Simulation summary

r2SCAN predicts that CoAs2O6 in P-31m (remark: not the ground state) has an E_form of -1.3 eV per atom. PBEsol predicts that Rb2NaNbO4 in I-42m has a polycrystalline shear modulus in the Voigt-Reuss-Hill approximation of 5.25 GPa, a VRH Young's modulus of 14.97 GPa, a stiffness matrix element C11 of 35.57 GPa, a stiffness matrix element C12 of 25.92 GPa and a stiffness matrix element C13 of 29.34 GPa. HSE06+D3 gives CClF₃ (chlorotrifluoromethane) in Cmc2₁ (at 6 GPa) an average volume per atom of 12 Å³/atom. r2SCAN gives ordered GaMo₀.₅W₀.₅O₄F in P4̄m2 (-0.8% uniaxial strain along [100]) an average volume per atom of 13 Å³/atom. LDA predicts that NaZnCdAlSe3S in P1 has an effective mass of electrons of 0.15 m_e. AM05+U gives Cu2CrGaO4 in C2/m a largest local spin magnetic moment μ_spin of 2.995 Bohr magnetons. PET-OMat-S (machine-learned potential) gives Sr2TeCl2 in P-3m1 a compression modulus of 32 GPa. PET-MAD-S 1.6 (machine-learned potential) predicts that SnZn₂AuLa in I4mm has a stiffness matrix element C44 of 30.85 GPa, a Poisson's ratio (Voigt–Reuss–Hill average) of 0.360, a polycrystalline P-wave velocity of 3.587 km s⁻¹, a transverse elastic wave velocity in the polycrystal of 1.679 km s⁻¹ and a Debye temperature (elastic) of 201.3 K. rVV10 gives β-V2O5 in P21/m (+2.4% biaxial strain in the (001) plane, other dimensions held) a lowest zone-center optical phonon frequency (negative if imaginary) of 62.56 cm^-1. HSE06 gives ZnHfMg in I4mm (remark: without LO-TO splitting) an ω_max(Γ) of 228 cm^-1. PBEsol gives BaAgGa3 in I4mm (+1.6% biaxial strain in the (001) plane) (remark: doubtful) an E_strain of 2.492 meV/atom. SevenNet-0 (machine-learned potential) predicts that Al₂Ga₄AsSb₅ in P3m1 has an E_form of -0.2 eV per atom. MACE-MPA-0 (machine-learned potential) gives Al2AsSb in I-42d an E_form of -0.3 eV per atom. r2SCAN gives ordered Mg₀.₂₅Cd₀.₇₅Se₀.₂₅Te₀.₇₅ in Pmm2 (-1% uniaxial strain along [010]) (remark: without LO-TO splitting) an ω_max(Γ) of 269 cm^-1. HSE06 gives TiNbN in P4/nmm an electronic density of states near the Fermi level (within about 0.2 eV) of 0.318 states/eV per atom. PBEsol gives Au₄ScY in C2/m a Debye temperature (elastic) of 240.3 K.